{"compound": "Ga5Mg4", "space_group": "C2/m", "method": "r2SCAN", "permittivity at 633 nm (ε1)": -23, "permittivity at 633 nm (ε2)": 41}
{"compound": "Si", "space_group": "P2_1/m", "method": "r2SCAN", "electron effective mass [m_e]": 0.30, "measured": "Si (phase not stated): electron mass 0.19 m_e (lowest value of the anisotropic mass)"}
{"compound": "ZnHf2N", "space_group": "Cmcm", "method": "r2SCAN", "states at the Fermi level [per eV per atom]": 0.39}
{"compound": "YPd3Sn2", "space_group": "P63/mmc", "method": "r2SCAN", "elastic constant (C11) [GPa]": 191, "elastic constant (C12) [GPa]": 107, "elastic constant (C13) [GPa]": 85.0, "elastic constant (C33) [GPa]": 143, "elastic constant (C44) [GPa]": 33.9}